Formula & Symmetry & Functional & Result \\
\hline
Cd2SrRbKS4 & Cm & PET-OMat-S+D3(BJ) (machine-learned potential) & volume 27 Å³/atom \\
La3FeSb & P4mm & hybrid DFT (HSE06) & bulk modulus 47 GPa \\
Ga2AgLiS4 & I-42m & DFT-PBEsol & elastic constant C33 82.05 GPa; elastic constant C44 26.06 GPa; highest zone-centre vibration of the computed cell 405.6 cm⁻¹; Poisson's ratio (Hill average) 0.329; longitudinal speed of sound in a polycrystal 4.780 km/s; transverse speed of sound in a polycrystal 2.412 km/s \\
CaLaRhPt & Amm2 & DFT (r2SCAN) & lowest optical phonon at the zone centre (negative if imaginary) 67.51 cm⁻¹ \\